Calculated properties

Within DFT (r2SCAN), Al3AsSb2 [P3m1] (-2.4% biaxial strain in the (0001) plane) is found to have a strain energy E$_s$ of 13.71 meV/atom and a mean in-plane normal stress in the tension-positive convention of -3.467 GPa.
Within EAM (force field), ZrPd$_3$Au$_2$ [Cmmm] (biaxially strained by -1% in the (001) plane) is found to have a strain energy E$_s$ of 0.570 meV/atom and a mean in-plane normal stress in the tension-positive convention of -0.548 GPa.
AgCuGa$_2$Te$_3$S [Cm] (biaxially strained by +1.5% in the (001) plane) was studied in PET-MAD-S 1.6+D3(BJ) (machine-learned potential), where its strain energy E$_s$ equals 2.191 meV/atom and its mean in-plane normal stress in the tension-positive convention equals 0.895 GPa.
Within DFT (PBEsol), ordered Ga$_{0.25}$Al$_{0.75}$N [C2/m] (biaxially strained by -2% in the (001) plane) is found to have a strain energy E$_s$ of 12.63 meV/atom and a mean in-plane normal stress in the tension-positive convention of -12.13 GPa.
TiNiGe [Pnma] (biaxially strained by +0.75% in the (001) plane) was studied in r2SCAN+rVV10, where its strain energy E$_s$ equals 1.424 meV/atom and its mean in-plane normal stress in the tension-positive convention equals 2.215 GPa.
Sc$_3$In$_2$Al$_2$N$_7$ [R$\bar{3}$m] (biaxially strained by +1% in the (0001) plane) was studied in DFT (PBEsol), where its strain energy E$_s$ equals 3.244 meV/atom and its mean in-plane normal stress in the tension-positive convention equals 4.760 GPa.
Within DFT (PBEsol), NaScAg$_2$Cl$_6$ [R3] (biaxially strained by +0.75% in the (0001) plane) is found to have a strain energy E$_s$ of 0.349 meV/atom and a mean in-plane normal stress in the tension-positive convention of 0.323 GPa.
Within DFT (PBEsol), Cu2InAlS4 [I-42m] (-4.5% uniaxial strain along [001]) is found to have a strain energy E$_s$ of 6.499 meV/atom and a uniaxial tensile stress (negative in compression) of -2.277 GPa.
Within r2SCAN+rVV10, CaZrPbO$_5$ [P$\bar{1}$] (+2.4% [100] uniaxial strain) is found to have a strain energy E$_s$ of 3.532 meV/atom and a uniaxial tensile stress (negative in compression) of 3.370 GPa.
Within DFT (r2SCAN), Rb2CaCl2I2 [I4/mmm] (+2% biaxial strain in the (001) plane) is found to have a strain energy E$_s$ of 4.426 meV/atom and a mean in-plane normal stress in the tension-positive convention of 0.877 GPa.
Within revTPSS, AgSc$_2$AsSe$_2$ [I$\bar{4}$m2] (+2% [100] uniaxial strain) is found to have a strain energy E$_s$ of 0.665 meV/atom and a uniaxial tensile stress (negative in compression) of 0.346 GPa.
Within DFT (r2SCAN), K2NiF4-type distrontium titanate (shear strain of +1.5% between the [001] and [110] directions) is found to have a strain energy E$_s$ of 0.701 meV/atom and a shear stress of 1.090 GPa.
rhombohedral diantimony tritelluride [R$\bar{3}$m] (+1.6% [1$\bar{1}$00] uniaxial strain) was studied in MACE-MPA-0+D3(BJ) (machine-learned potential), where its strain energy E$_s$ equals 0.887 meV/atom and its uniaxial tensile stress (negative in compression) equals 0.574 GPa.
Within PET-OMat-S (machine-learned potential), Cu$_2$Au$_2$Ag [C2/c] (biaxially strained by -0.75% in the (001) plane) is found to have a strain energy E$_s$ of 0.879 meV/atom and a mean in-plane normal stress in the tension-positive convention of -1.217 GPa.
half-Heusler TiPtGe [F$\bar{4}$3m] (+0.75% [110] uniaxial strain) was studied in mBEEF, where its strain energy E$_s$ equals 0.332 meV/atom and its uniaxial tensile stress (negative in compression) equals 1.038 GPa.
Cd$_4$Hg$_2$S$_4$TeSe [P1] (+4.5% (001) biaxial strain, out-of-plane dimension fixed) was studied in DFT (r2SCAN), where its strain energy E$_s$ equals 38.22 meV/atom and its mean in-plane normal stress in the tension-positive convention equals 4.452 GPa.